DFT results

YRh$_{2}$Ge$_{2}$ (space group I4/mmm), (103) face
functional: r²SCAN
E$_{vac}$ − E$_{F}$: 4.33 eV

Pd$_{3}$B (space group Pnma), (010) face
functional: r²SCAN
E$_{vac}$ − E$_{F}$: 4.30 eV

YPd$_{2}$Ge$_{2}$ (space group I4/mmm), (112) face
functional: r²SCAN
E$_{vac}$ − E$_{F}$: 4.40 eV

β-Ni$_{3}$Sb (space group Fm$\bar{3}$m), (110) face, without spin polarization
functional: r2SCAN+rVV10
E$_{vac}$ − E$_{F}$: 4.78 eV

ZrTc$_{2}$ (space group P6$_{3}$/mmc), (10$\bar{1}$0) face
functional: r²SCAN
E$_{vac}$ − E$_{F}$: 3.76 eV

δ-Pd$_{2}$Al$_{3}$ (space group P$\bar{3}$m1), (0001) face
functional: r²SCAN
E$_{vac}$ − E$_{F}$: 4.38 eV

YCu$_{2}$ (space group Imma), (121) face
functional: r²SCAN
E$_{vac}$ − E$_{F}$: 3.44 eV

ScMgAl (space group Cmmm), (131) face
functional: r²SCAN
E$_{vac}$ − E$_{F}$: 3.67 eV

Cu$_{2}$Al$_{3}$ (space group P$\bar{3}$m1), (01$\bar{1}$2) face
functional: r²SCAN
E$_{vac}$ − E$_{F}$: 4.59 eV

YMoC$_{2}$ (space group Pnma), (001) face
functional: r²SCAN
E$_{vac}$ − E$_{F}$: 4.43 eV

ScNi (space group Pm-3m), (211) surface, no spin
functional: r²SCAN
E$_{vac}$ − E$_{F}$: 3.30 eV

AuCu3-type YPd$_{3}$, (110) face
functional: r²SCAN
E$_{vac}$ − E$_{F}$: 4.02 eV

Co2Al3 (space group P-3m1), (01-11) surface
functional: r²SCAN
E$_{vac}$ − E$_{F}$: 4.38 eV

D022 titanium trialuminide, (110) face
functional: r²SCAN
E$_{vac}$ − E$_{F}$: 4.18 eV

hcp technetium, (0001) face
functional: r²SCAN
E$_{vac}$ − E$_{F}$: 4.67 eV
experiment: Tc (P63/mmc): work function 4.58 eV (polycrystal)

NbOs$_{2}$Ir (space group P4/mmm), (111) face
functional: r²SCAN
E$_{vac}$ − E$_{F}$: 4.94 eV